Calculated properties

| formula | theory | refractive index in PBEsol | birefringence in PBEsol | experiment |
|---|---|---|---|---|
| ilmenite-type MnTiO3 | PBEsol, on the structure from HSE06, of the electrons alone, at long wavelengths | 2.785 | 0.142 | refractive index = 2.48 (pyrophanite, at 589 nm, in the basal plane), size of the birefringence = 0.27 (pyrophanite, at 589 nm) |